Calculated properties

r2SCAN meta-GGA run on RhNb8Mo3O32 (P1) finished: atomic volume = 14.1 Å3/atom
r2SCAN meta-GGA run on Co5Ir2 (No. 12) finished: atomic volume = 12.2 Å3/atom
DFT (PBEsol) run on CaLaCo4As4 (No. 123) finished: atomic volume = 16.2 Å3/atom
r2SCAN meta-GGA run on Al3Ti9N6H (No. 162), NSP calculation finished: atomic volume = 11.3 Å3/atom